{"compound": "hydroxylated m-ZrO2(-111) at a bridging OH coverage of 4.5 nm⁻²", "system": "surface O atom (bonded to 3 Zr, and to Zr of the adsorbate; 0.9 Å below the adsorbate-free surface's top heavy atom) beside the adsorbed product of the step O-Zr(C5H5)(NMe2)2* + O3 → O-Zr(NMe2)2(C5H5O3)* (earlier: ZrCp(NMe2)3 binds at O-H and loses NMe2 as HNMe2), coverage 0.75 per nm²", "method": "r2SCAN+rVV10", "remark": "the product may have lower forms", "distance from O to its nearest bonded Zr neighbour [Å]": 2.21, "O-Zr bond length (max) [Å]": 2.36, "oxygen–zirconium bond distance to the adsorbate [Å]": 2.17}